Simulation summary

Formula & Space group & Case & Theory & Remark & Result \\
\hline
Hg2Zn4S3Se3 & P1 & Mg substituting for Zn (site 2 of 4), 1 in 8 & r2SCAN & - & unit-cell parameter a 4.018 angstrom; b-axis lattice constant 6.633 angstrom; c lattice constant 10.71 angstrom; mean distance between the dopant and its 4 nearest neighbours 2.509 angstrom; atomic volume change ΔΩ/Ω$_{0}$ 1.280 % \\
BeZnCuGaS4 & I-4 & - & r2SCAN & - & ΔH$_{f}$ -0.91 eV/atom \\
N$_{8}$Sc$_{5}$Y$_{3}$ & P2/m & neutral vacant N site (Va$_\text{N}$) (site 4 of 4), 32-atom host supercell, chemical potentials taken from the elemental phases & mBEEF & doubtful: it includes the strain energy of another functional's geometry & defect formation enthalpy ΔH$_{f}$ 3.85 eV \\
C$_{4}$NbSi$_{2}$W & P3m1 & neutral vacant Si site (Va$_\text{Si}$) (site 1 of 2), 32-atom host supercell, chemical potentials taken from the elemental phases & PBEsol & - & defect formation enthalpy ΔH$_{f}$ 6.19 eV \\
CuSn$_{2}$ & Fm$\bar{3}$m & Sb-on-Sn substitution (Sb$_\text{Sn}$), 1/16 substitution & r2SCAN & doubtful & density of states N(E) averaged over approximately E$_{F}$ ± 0.4 eV 0.450 states/eV per atom \\
Mg$_{3}$S$_{7}$Zn$_{4}$ & Cm & neutral vacant Zn site (Va$_\text{Zn}$) (site 3 of 4), 42 atoms/cell & PBEsol & doubtful: the moment doesn't fit the electron count, so bands are partly filled on this k-mesh & calculated widest DOS gap near the Fermi level E$_{F}$ 2.404 eV; calculated energy separation between the highest filled and lowest empty states 0.000 eV \\
post-perovskite CaIrO$_{3}$ & - & (110) face, slab thickness = 6.0 Å & HSE06 & doubtful & ionisation energy 5.57 eV \\
CuNiRhZn & F$\bar{4}$3m & Cd-on-Cu substitution (Cd$_\text{Cu}$), 1/8 substitution & optPBE-vdW & - & density of states N(E) averaged over approximately E$_{F}$ ± 0.4 eV 1.188 states/eV per atom \\
Na2Al2SSe3 & C2 & neutral Se vacancy (site 2 of 2), 48-atom cell, from the pure elements & r2SCAN & - & defect formation enthalpy ΔH$_{f}$ 3.27 eV \\
wurtz-stannite Ag$_{2}$CdGeS$_{4}$ & - & Mo-on-Ag substitution (Mo$_\text{Ag}$), 1/8 substitution & HSE06 & doubtful: it includes the strain energy of another functional's geometry & substitutional energy 2.64 eV \\
Ti5In & Cmmm & - & HSE06 & - & density of states N(E) averaged over approximately E$_{F}$ ± 0.2 eV 0.933 states/eV per atom \\
AuCuPd$_{4}$Pt$_{2}$ & I4/mmm & - & PBEsol & doubtful & mixing enthalpy with respect to I4/mmm Pt$_{2}$AuCu$_{5}$ and I4/mmm Pt$_{2}$AuPd$_{5}$ -6.313 meV per atom \\
Al$_{4}$AsPSb$_{2}$ & Cm & (010) face, slab thickness = 4.1 Å & r2SCAN & - & surface energy per unit area 0.59 J m⁻² \\
AlNbRu$_{2}$ & Fm$\bar{3}$m & Sb-on-Ru substitution (Sb$_\text{Ru}$), 12.5% Sb-doped & SG4 & - & density of states N(E) averaged over approximately E$_{F}$ ± 0.4 eV 0.667 states/eV per atom \\
Lu$_{4}$S$_{4}$Te$_{3}$ & C2/m & - & r2SCAN & - & average volume per atom 26.3 Å³ per atom \\
NbRu4CuAl4 & Amm2 & (010) surface, 8.4 Å film & HSE06 & doubtful: it includes the strain energy of another functional's geometry & surface energy per unit area 2.33 J m⁻² \\
BaSb$_{2}$Th & R$\bar{3}$m & (11$\bar{2}$0) face, slab thickness = 9.2 Å & r2SCAN & - & surface energy per unit area 0.82 J m⁻² \\
Ge2Si5C & Cm & - & HSE03 & - & density of states N(E) averaged over approximately E$_{F}$ ± 0.4 eV 0.034 states/eV per atom \\
BGaIn$_{2}$P$_{4}$ & Pm & neutral vacant P site (Va$_\text{P}$) (site 4 of 4), 32 atoms/cell & r²SCAN+D4 & doubtful: the moment doesn't fit the electron count, so bands are partly filled on this k-mesh & total magnetic moment per cell 0.833 Bohr magnetons; largest local spin magnetic moment μ$_{spin}$ 0.126 Bohr magnetons \\
BaMgCu2 & R-3m & (11-20) surface, 9.0 Å film & HSE12s & doubtful: it includes the strain energy of another functional's geometry & surface energy per unit area 0.63 J m⁻² \\
LaNi2GeSb & P4/nmm & (110) surface, 6.4 Å film & HSE06 & - & workfunction 3.91 eV \\
Ca$_{2}$MgRh$_{3}$ & P6$_{3}$/mmc & (10$\bar{1}$0) face, slab thickness = 9.5 Å & BLYP & doubtful: it includes the strain energy of another functional's geometry & surface energy per unit area 1.00 J m⁻² \\
Al$_{4}$MoNi$_{2}$Ti & Pmm2 & - & optB88-vdW & - & density of states N(E) averaged over approximately E$_{F}$ ± 0.4 eV 0.679 states/eV per atom \\
Al$_{2}$MgO$_{4}$ & I4$_{1}$/amd & - & HSE06 & - & calculated widest DOS gap near the Fermi level E$_{F}$ 7.213 eV; calculated energy separation between the highest filled and lowest empty states 7.213 eV \\
HfZr3Se6Te2 & P3m1 & Cl substituting for Se (site 2 of 6), 1 in 24 & HSE06+D3(BJ) & - & density of states N(E) averaged over approximately E$_{F}$ ± 0.4 eV 0.181 states/eV per atom \\
perovskite CaCsH$_{3}$ & Pm$\bar{3}$m & neutral vacant H site (Va$_\text{H}$), 40 atoms/cell & AM05 & - & calculated widest DOS gap near the Fermi level E$_{F}$ 2.744 eV; calculated energy separation between the highest filled and lowest empty states 0.000 eV \\
chalcopyrite AgInSe2 & I-42d & - & TM & - & calculated energy separation between the highest filled and lowest empty states 0.186 eV \\
Y5Sc4In4 & I4/m & (101) surface, 13.2 Å film & r2SCAN & - & ⟨d$_{NN}$⟩ 3.028 angstrom; distance between the top and bottom atomic planes of the slab 12.00 angstrom; shortest interatomic distance d$_{min}$ 2.844 angstrom \\
K2NiF4 & I4/mmm & (001) surface, 6.5 Å film & HSE06 & not the ground state & ⟨d$_{NN}$⟩ 2.226 angstrom; distance between the top and bottom atomic planes of the slab 3.997 angstrom; shortest interatomic distance d$_{min}$ 1.999 angstrom \\
AgAs$_{2}$ & P2$_{1}$/c & (110) face, slab thickness = 11.9 Å & TASK & - & workfunction 4.95 eV \\
NiPd$_{2}$Te$_{6}$ & C2/m & (010) face, slab thickness = 8.0 Å & PBEsol & - & workfunction 4.68 eV \\
CuAl5 & P4/mmm & (101) surface, 5.4 Å film & LDA & - & density of states N(E) averaged over approximately E$_{F}$ ± 0.2 eV 0.488 states/eV per atom \\